Calculated properties

Compound & Space group & Theory & Calculated minimum direct band gap [eV] \\
\hline
HZO & #123 & revPBE & 3.455 \\